compound & case & theory & remark & result \\
\hline
low-density a-InGaZnO$_4$ (ρ = 5.53 g/cm³) & O atom (bonded to 3 In and 1 Zn; 3.81 Å from the defect) at interstitial H (charge +1; as a hydroxyl; nearest metals Zn at 2.4 Å, In at 2.6 Å, In at 2.7 Å, Ga at 2.9 Å and In at 3.4 Å) & r2SCAN meta-GGA & such values missed their lab check; a learned potential made the glass; includes a lasting rearrangement of the glass & quadrupole coupling C_Q of ¹⁷O -3.17 MHz; field-gradient asymmetry η 0.52 \\
glassy In$_2$O$_3$ & O atom (bonded to 4 In; 3.37 Å from the defect) at interstitial H (charge +1; as a hydroxyl; nearest metals In at 2.9 Å, In at 2.9 Å, In at 2.9 Å, In at 3.1 Å and In at 3.1 Å) & LAK on r²SCAN geometries & such values missed their lab check; a learned potential made the glass; the sign means little, as η is near 1 & quadrupole coupling C_Q of ¹⁷O 2.28 MHz \\
non-crystalline In–Ga–Zn oxide with [In]:[Ga]:[Zn] = 2:1:1 & O atom (bonded to 2 In, 1 Ga and 1 Zn; 3.17 Å from the defect) at an O vacancy holding one H (charge -1; as H on metal; the missing O was bonded to 1 In, 1 Ga and 2 Zn; nearest metals In at 1.8 Å, Zn at 2.0 Å, Zn at 2.3 Å, Ga at 2.7 Å and Ga at 3.5 Å) & LAK on r²SCAN geometries & such values missed their lab check; a learned potential made the glass; it may ionize in a larger cell; metals trap two of the electrons, and in HSE06 such forms are almost never as stable as charge +1 & quadrupole coupling C_Q of ¹⁷O -1.31 MHz \\
non-crystalline In–Ga–Zn oxide with [In]:[Ga]:[Zn] = 3:1:2 & O atom (bonded to 3 In and 1 Ga; 3.36 Å from the defect) at an O vacancy holding two H (charge 0; as two H on metals; the missing O was bonded to 1 In, 1 Ga and 2 Zn; nearest metals Zn at 1.9 Å, Ga at 1.9 Å, Zn at 2.2 Å, In at 2.8 Å and Ga at 3.4 Å) & r2SCAN meta-GGA & such values missed their lab check; a learned potential made the glass; the sign means little, as η is near 1 & quadrupole coupling C_Q of ¹⁷O -2.84 MHz; field-gradient asymmetry η 0.99 \\